Simulation summary

According to HSE06, a Tc-for-Ga substitution in IGZO (space group P2/m) (spin-1/2 centre with charge +3 and pseudo-Cs symmetry, Ga/Zn row-ordered structure) has a net spin on all the Ga atoms of 0.01 electrons, a net spin on all the In atoms of 0.01 electrons, a net spin on all the O atoms of 0.28 electrons, a net spin on all the Tc atoms of 0.70 electrons and a net spin on all the Zn atoms of 0.00 electrons.